{"formula": "tin mercury sulfide (SnHgS2)", "sg": "P-3m1", "xc": "PET-OMAD-S (machine-learned potential)", "bulk modulus B0 [GPa]": 26}
{"formula": "CuAuAg4 intermetallic", "sg": "C2/m", "xc": "LDA", "bulk modulus B0 [GPa]": 152}
{"formula": "ZrAuAl2 intermetallic", "sg": "P4/mmm", "xc": "HSE06", "bulk modulus B0 [GPa]": 125}
{"formula": "Y2CuZnSb2O2", "sg": "P-4m2", "xc": "HSE06", "bulk modulus B0 [GPa]": 75}
{"formula": "Rb2TlNO4", "sg": "Imm2", "xc": "PBEsol", "bulk modulus B0 [GPa]": 31}
{"formula": "lanthanum zirconium oxide (La3ZrO)", "sg": "Pm-3m", "xc": "AM05", "bulk modulus B0 [GPa]": 67}
{"formula": "potassium zinc antimonide (KZn4Sb3)", "sg": "P4/mmm", "xc": "MACE-MPA-0 (machine-learned potential)", "bulk modulus B0 [GPa]": 25}
{"formula": "Sc6Al2CO", "sg": "Fm-3m", "xc": "PBEsol", "bulk modulus B0 [GPa]": 108}
{"formula": "BSi2Sb", "sg": "I-42d", "xc": "PET-OMAD-S (machine-learned potential)", "bulk modulus B0 [GPa]": 94}
{"formula": "ruthenium iridium germanide (RuIrGe2)", "sg": "P4/mmm", "xc": "MACE-MPA-0 (machine-learned potential)", "bulk modulus B0 [GPa]": 240}
{"formula": "Sc3Ru2Au intermetallic", "sg": "Cmmm", "xc": "PBEsol", "bulk modulus B0 [GPa]": 148}
{"formula": "Sc6Ni2PdZn3", "sg": "Cmmm", "xc": "MACE-MPA-0 (machine-learned potential)", "bulk modulus B0 [GPa]": 79}
{"formula": "AgNi2In intermetallic", "sg": "P63/mmc", "xc": "PBEsol", "bulk modulus B0 [GPa]": 139}
{"formula": "ordered YRu2GeAs0.5P0.5", "sg": "Amm2", "xc": "PET-OMAD-S (machine-learned potential)", "bulk modulus B0 [GPa]": 145}
{"formula": "Be2SiCN4", "sg": "I212121", "xc": "PET-MAD-S 1.6 (machine-learned potential)", "bulk modulus B0 [GPa]": 258}
{"formula": "ordered Sc0.4In0.2Al0.4N", "sg": "R-3m", "xc": "PBEsol", "bulk modulus B0 [GPa]": 221}